formula & space group & method & threshold energy for direct absorption of 1 per micrometer [eV] & calculated absorption onset energy minus bandgap [eV] & threshold energy for direct absorption of 10 per micrometer [eV] & direct-transition absorption coefficient α(589 nm) [per μm] & ideal solar conversion efficiency of a 0.5 micron thick PV cell without phonon-assisted absorption [%] \\
\hline
Lu2CuB4O10 & P21/c & r2SCAN shifted to the HSE06 gap & 4.00 & 0.13 & 5.01 & 0.00 & 0.0 \\
Ba(OH)I·4H2O & P-1 & r2SCAN+rVV10 shifted to the HSE06 gap & 4.89 & 0.07 & 5.79 & 0.00 & 0.0 \\
C12H12N2O5 & P-1 & r2SCAN+rVV10 shifted to the HSE06 gap & 3.63 & 0.14 & 3.64 & 0.00 & 0.8 \\
Cd1 F8 Hf1 Li2 & I-4 & r2SCAN shifted to the HSE06 gap & 8.40 & 0.20 & 8.81 & 0.00 & 0.0 \\
Cs2 H4 O20 P6 U3 & C2/m & r2SCAN+U shifted to the HSE06 gap & 3.51 & 0.13 & 6.22 & 0.00 & 0.7 \\
Bi1 La1 O3 & P2₁/m & r2SCAN shifted to the HSE06 gap & 4.21 & 0.19 & 4.30 & 0.00 & 0.0 \\
Al3 Ga1 Li4 O8 & R-3m & r2SCAN shifted to the HSE06 gap & 7.64 & 0.17 & 7.92 & 0.00 & 0.0 \\
InGeF5 & C2/m & r2SCAN+rVV10 shifted to the HSE06 gap & 5.11 & 1.10 & 5.16 & 0.00 & 0.0 \\
Ba3 O24 Sr5 Ti8 & P4/mmm & r2SCAN shifted to the HSE06 gap & 3.57 & 0.28 & 3.95 & 0.00 & 0.9 \\
C₂₁H₁₅ClO₂S & P-1 & r2SCAN+rVV10 shifted to the HSE06 gap & 3.35 & 0.11 & 3.46 & 0.00 & 2.0 \\
Al2 Ba3 S6 & C2/c & r2SCAN+rVV10 shifted to the HSE06 gap & 4.28 & 0.26 & 4.69 & 0.00 & 0.0 \\
Li1 Mo1 O4 Tl1 & Cm & r2SCAN shifted to the HSE06 gap & 5.07 & 0.36 & 5.16 & 0.00 & 0.0 \\
Br4 Cl4 Ga2 Mn1 & C2/m & r2SCAN+U+rVV10 shifted to the HSE06 gap & 4.81 & 0.58 & 5.42 & 0.00 & 0.0 \\
Ag1 F6 In1 Ni1 & P-31c & r2SCAN+U shifted to the HSE06 gap & 4.35 & 0.61 & 5.41 & 0.00 & 0.0 \\
Ba2(O2)F2 & P21/c & r2SCAN shifted to the HSE06 gap & 5.42 & 0.37 & 5.69 & 0.00 & 0.0 \\
Cd1 Cl5 K2 Li1 & Cmc2₁ & r2SCAN+rVV10 shifted to the HSE06 gap & 5.38 & 0.21 & 6.05 & 0.00 & 0.0 \\